crystal, space group, system, functional, remark, A_iso(²⁹Si) [MHz], axial spin-dipolar term b of the ²⁹Si A-tensor (A∥ = a_iso + 2b) [MHz]
4H-silicon carbide, P63mc, "pair made of a H interstitial and a vanadium-on-Si substitution, 4H polytype, charge -1, spin 1/2, on the hexagonal site of Si, about Cs symmetry, nucleus: Si with 4 C at 1.84 to 1.89 Å, 3.13 Å from the atom with the most spin, mean of 2 alike", DD-PBE0 on HSE06 geometries, a mean over unlike nuclei or directions; the isotropic part lacks core polarization, -20.0, -1.31
diamond cubic silicon, Fd-3m, "Rh interstitial, charge +1, spin 1, about Td symmetry, nucleus: Si with 4 Si at 2.35 Å, 4.75 Å from the atom with the most spin, mean of 4 alike", HSE, the isotropic part lacks core polarization, 1.07, -0.08